Simulation summary

DFT (r2SCAN) run on Pd4In3Al (space group P4/mmm), cadmium replacing indium (next to 1 Al, 5 In and 8 Pd), 1 out of 12 finished: electronic DOS in a window of about ±0.4 eV centered on the Fermi energy = 0.297 states/eV per atom
optB88-vdW run on Zn2VO4 (space group C2/m), (100) surface plane, 15.2 Å thin film finished: electronic DOS in a window of about ±0.2 eV centered on the Fermi energy = 0.265 states/eV per atom, spin polarization ratio near the Fermi energy = 100 %, largest local magnetic moment (spin contribution) = 0.999 μ_B
DFT (PBEsol) run on Ca3PdCu, slab model of the (010) surface, ~8 Å thick, indexed on the ordered crystal's axes, outermost Ca replaced by La finished: work function φ = 2.8 eV
DFT (r2SCAN) run on Zr2PdH2, slab model of the (100) surface, about 8 Å thick, with fluorine in place of the outermost hydrogen finished: work function φ = 3.6 eV
hybrid DFT (HSE06) run on Ba3Pd2Zn4 (space group C2/m), magnesium replacing zinc (next to 1 Pd and 2 Zn), 1 out of 12 finished: substitutional energy = 0.3 eV
hybrid DFT (HSE06) run on MgCdZn3Te5 (space group Imm2), (100) surface plane, 6.6 Å thin film finished: electron affinity χ = 3.3 eV
DFT (r2SCAN) run on In4GaPSb4 (space group Cm), (010) surface plane, 4.5 Å thin film finished: electron affinity χ = 3.7 eV
LDA (VWN) run on IrNiGe2 (space group Pmc21), (110) surface, 9.1 Å film finished: theoretical energy band gap = 0.0 eV
DFT (r2SCAN) run on Nb5C4N (space group R-3m), oxygen replacing nitrogen, 1 out of 4 finished: cell parameter a = 3.161 angstrom, lattice constant c = 38.87 angstrom, average bond length at the dopant site (6 nearest neighbors) = 2.391 angstrom, relative change in volume per atom = 0.443 %
DFT (PBEsol) run on Mg2Zr3Pd3 (space group P63/mcm) finished: electronic DOS in a window of about ±0.4 eV centered on the Fermi energy = 0.811 states/eV per atom
MACE-MPA-0 (machine-learned potential) run on Zn6S2SeTe3 (space group Cm), neutral Zn vacancy (site 6 of 6), 36-atom cell, from the pure elements finished: defect formation enthalpy ΔH_f = 1.7 eV
DFT (PBEsol) run on BaSr3Zn2 (space group P4mm) finished: formation enthalpy = -0.1 eV per atom